DFT results

Crystal	Space group	System	Functional	Mean atomic volume [Å3/atom]
SiSn	P-6m2	+2% biaxial strain in the (0001) plane	GFN1-xTB (tight binding)	28
LuNiAs	P63/mmc	-	SevenNet-0 (machine-learned potential)	18
Al3B4N7	R3m	-	r²SCAN	8
ScPtZn2	Fm-3m	-	PET-OMAD-S (machine-learned potential)	15
Pd3Pt	I4/mmm, tetragonal	-	HSE06	15
MoPt2Ni	P4/mmm, tetragonal	-	r²SCAN+rVV10	14
MgYInSiO6	R3, rhombohedral	-	HSE06	10
InClBr2	P1, triclinic	-	PET-MAD-S 1.6+D3(BJ) (machine-learned potential)	30